Calculated properties

When BaIn2P2 [R-3m] is calculated with PET-OMAD-S (machine-learned potential) (remark: without LO-TO splitting), the highest-frequency Γ mode without LO–TO splitting is 257 1/cm.

When titanium(IV) nitride [R-3m, #166] (at the lattice parameters of Hf3N4) is calculated with GGA-PBEsol, the lowest ω_opt(Γ) (< 0 if imaginary) is -318.0 1/cm.

We ran N12 on InGaPSb [Pmm2, #25] (remark: without LO-TO splitting) and found that its highest-frequency Γ mode without LO–TO splitting is 316 1/cm.

When Au2SbTe [P-6m2, #187] is calculated with r²SCAN (remark: doubtful), the mean Fermi velocity ⟨vF⟩ is 9.007 10⁵ m/s.

We ran mBJ on Pb2CdS3 [Immm, #71] and found that its theoretical bandgap energy is 1.47 eV.

We ran GGA-PBEsol on Ba2CN2Br2 [C2/m, #12] ((001) biaxial strain, ε = -0.5%) and found that its elastic strain energy is 0.176 meV/atom and its average in-plane normal stress (+ tensile, − compressive) is -0.221 GPa.

When silicon arsenide [I4mm, #107] (at the lattice parameters of GeAs) is calculated with GAM, the basal-plane ρλ is 8.929 10⁻¹⁶ Ω m² and the c-axis resistivity–mean free path product is 123.7 10⁻¹⁶ Ω m².

We ran r²SCAN on thorium nitride fluoride [R-3m, #166] ((0001) biaxial strain, ε = +0.75%) and found that its elastic strain energy is 1.522 meV/atom and its average in-plane normal stress (+ tensile, − compressive) is 2.036 GPa.

When HfTi3N2 [Imma, #74] is calculated with r2SCAN+SOC, the ΔHf is -1.41 eV/atom.

When In3N2P [P3m1, #156] is calculated with GGA-PBEsol (remark: without LO-TO splitting), the highest-frequency Γ mode without LO–TO splitting is 532 1/cm.

When Mg2Y2LuIn [P-3m1, #164] ((0001) biaxial strain, ε = +0.75%) is calculated with rev-vdW-DF2, the density of states within about 0.2 eV of the Fermi energy is 0.841 states/eV per atom.

When scheelite strontium tungstate (under uniaxial strain of +0.75% in the [110] direction) is calculated with r²SCAN, the atomic volume is 14.7 Å3/atom.